Task: estimate the B2GP-PLYP-D3(BJ)//ωB97X-D3(BJ) result for I⁻ production by DEA to gas-phase InI2 with InI as the neutral fragment (remark: not checked against measurements).
Answer: thermochemical threshold energy at 0 K -1.92 eV

Q: What does DFT-r2SCAN give for an In atom (bonded to 6 O; 3.83 Å from the defect) at an O vacancy (charge +2; the missing O was bonded to 3 In; nearest metals In at 2.1 Å, In at 2.4 Å, In at 2.5 Å, Ga at 3.1 Å and Zn at 3.5 Å) in amorphous InGaZnO_x (In/Ga/Zn molar ratio 5/1/3) (remark: not checked against measurements; a learned potential made the glass; without the cell's charged background, about 0.2 eV higher per unit of positive charge; with the core hole its sign may differ)?
A: The initial-state In 1s binding-energy shift (relative to its element's mean in the defect-free film) is 0.08 eV and the initial-state In 1s binding-energy shift (relative to the same atom without the defect) is 0.32 eV.

Q: What does optB88-vdW//rev-vdW-DF2 give for the reaction CHC(O)CHCC(C)CC* + O* → CCC(C)CCHC(C)O* + OH* on the Ru(10-11) surface (remark: not checked against measurements)?
A: The reaction energy (each species adsorbed separately) is 0.43 eV.

Q: What does r2SCAN-D4//ωB97X-D3(BJ) give for the gas-phase dissociative ionization e⁻ + Si2H5(NiPr2) → SiH3SiH2NCH(CH3)2 + iPr⁺ + 2 e⁻ (parent molecule: (diisopropylamino)disilane) (remark: not checked against measurements)?
A: The thermochemical threshold energy at 0 K is 10.39 eV.

Task: estimate the transition-state theory on rev-vdW-DF2//r2SCAN+rVV10 result for the reaction MoOF3* + H2 → MoHF3(OH)* on product surface of O-H* + MoOF4 → O-MoOF3* + HF on methylated amorphous SiO2 (a model for SiOCH with 2.8 Si-CH3 and 1.4 OH per square nanometer) (lateral cell area 1.45 nm², under 10 Pa of gas) (remark: not checked against measurements; one patch of a glass that a learned potential made; the adsorbed and transition states count from slightly different forms of the surface; the product can fall back, so it assumes a further step that takes 1 s; the reference surface relaxed to a lower form; the slab may have a lower form; with estimated vibrations).
Answer: log10 of the net rate per site in s⁻¹, ignoring competing reactions (150 °C) -25.5, log10 of the net rate per site in s⁻¹, ignoring competing reactions (250 °C) -22.9, log10 of the net rate per site in s⁻¹, ignoring competing reactions (350 °C) -21.1 and log10 of the net rate per site in s⁻¹, ignoring competing reactions (450 °C) -19.8

Q: What does ωB97X-D3(BJ) give for the oxidative addition Pt(CH3)2(CO)(g) + H2(g) → PtH2(CH3)2(CO)(g)?
A: The transition-state entropy at 298 K and 1 bar (relative to the separated reactants, triplet path, step 2 of 2) is -95.6 J/(mol K) and the zero-point contribution to the transition-state enthalpy (relative to the separated reactants, triplet path, step 2 of 2) is 3.0 kJ/mol.

Q: What does transition-state theory on rev-vdW-DF2//r2SCAN+rVV10 give for bis(cyclopentadienyl)dihydridomolybdenum adsorbed on amorphous Si3N4 with 4.3 NH2 and 4.3 NH per 100 Å² of surface (1.16 nm² of surface per supercell) (remark: not checked against measurements; one patch of a glass that a learned potential made; the slab has a lower form)?
A: The Arrhenius activation energy of molecular desorption (250 °C) is 0.65 eV, the log10 of the rate constant of molecular desorption in s⁻¹ (150 °C) is 9.5, the log10 of the rate constant of molecular desorption in s⁻¹ (250 °C) is 11.0, the log10 of the rate constant of molecular desorption in s⁻¹ (350 °C) is 11.9 and the log10 of the rate constant of molecular desorption in s⁻¹ (450 °C) is 12.6.

Q: What does DFT-HSE06 give for substitutional Al on an Ga site near the amorphous Al2O3/amorphous InGaZnO4 interface (2.2 Å from interface 1 on the amorphous InGaZnO4 side) (remark: one site in one model; shallow levels aren't counted; includes a wider rearrangement of the stack)?
A: The stable charge with the Fermi level at the VBM of amorphous InGaZnO4 is 2 e and the stable charge with the Fermi level at the CBM of amorphous InGaZnO4 is 0.00 e.

Q: What does a collision-limit estimate on PBE0-D3(BJ) give for the gas-phase reaction GeMe3(dmae) → GeMe3 + dmae (dmae: 2-dimethylaminoethoxo) (remark: not checked against measurements)?
A: The log10 of an upper bound on the high-pressure rate constant in s⁻¹ (200 °C) is -19.6, the log10 of an upper bound on the high-pressure rate constant in s⁻¹ (300 °C) is -12.6 and the log10 of an upper bound on the high-pressure rate constant in s⁻¹ (400 °C) is -7.7.

Task: estimate the ωB97M-V//ωB97X-D3(BJ) result for the electron-impact fragmentation of GaH3(AsH3) gas into the cation GaH2(AsH3)⁺ and the atomic anion H⁻ (remark: not checked against measurements).
Answer: thermochemical threshold energy at 0 K 8.61 eV

Q: What does r2SCAN ΔSCF on r2SCAN+rVV10 geometries give for a surface O atom (bonded to 3 Al, and to Hf of the adsorbate; 0.2 Å below the adsorbate-free surface's top heavy atom; one of 2 alike) beside the adsorbed product of the step HfCl4 → HfCl3* + Cl* on clean α-Al2O3(0001) (adsorbed at a surface density of 0.73 × 10¹⁴ per cm²) (remark: its lab check passed, but had no case like this; the product may have lower forms)?
A: The core-level O 1s binding energy (from the vacuum level of the adsorbate-free surface, calibrated to one measured line) is 536.13 eV, the core-level O 1s binding-energy shift (relative to the substrate's own line) is 0.79 eV, the initial-state part of the O 1s shift (relative to the substrate's own line) is 0.76 eV and the final-state (screening) part of the O 1s shift (relative to the substrate's own line) is 0.03 eV.

Task: estimate the PBE0-D3(BJ)//ωB97X-D3(BJ) result for the F-loss channel giving CF3CHCHCF2⁻ in DEA to gaseous CF3CH=CHCF3 (parent molecule: (E)-1,1,1,4,4,4-hexafluoro-2-butene) (remark: not checked against measurements).
Answer: thermochemical threshold energy at 0 K 3.14 eV